Computed values

When Zn4Mn5Te3O18 (space group C2/c) is calculated with r2SCAN+U, the volume per atom is 11.8 Å³/atom.
When K2HgTiS4 (space group I-4) is calculated with r2SCAN+rVV10, the electron effective mass in the ab plane is 0.85 m₀ and the electron mass parallel to the c-axis is 0.61 m₀.
We ran r2SCAN on MgHf2Pt2 (space group P4/mbm) and found that its rigidity modulus is 49.7 GPa, its modulus of elasticity is 135 GPa, its negative ratio of transverse to axial strain is 0.35, its crystal density is 13.4 g/cm3, its bulk modulus is 152 GPa and its universal anisotropy index (5G_V/GR + KV/KR − 6) is 0.49.
We ran r2SCAN on KAu3Sn3 (space group Pmmn) and found that its first-neighbor distance r(Au–Sn) is 2.77 Å and its first-neighbor distance r(K–Au) is 3.44 Å.
We ran r2SCAN on CaBiO3 (space group R-3) and found that its volume per atom is 15.1 Å³/atom.
We ran r2SCAN on Pd8AgSb2 (space group Immm) and found that its density of states at the Fermi level with spin-orbit coupling is 0.31 per eV per atom.
When Na5AmO6 (space group C2/m) is calculated with r2SCAN, the volume per atom is 12.6 Å³/atom.
We ran r2SCAN+U on Ni3OF5 (space group P2/m) and found that its 300 K effective density of valence-band states NV is 2.7e+20 cm⁻³, its ΔE to next VB (same spin) is 0.07 eV and its energy distance to the opposite-spin VBM is 0.68 eV.